Crystal, Symmetry, Functional, Reflectivity for light of wavelength 450 nm [%], Reflectivity for light of wavelength 550 nm [%], Reflectivity for light of wavelength 633 nm [%], Reflectivity for light of wavelength 650 nm [%]
Ba2MgZn5, No. 1, r²SCAN, 56, 58, 61, 61
ScTaGa, P4/nmm, r²SCAN, 49, 54, 61, 61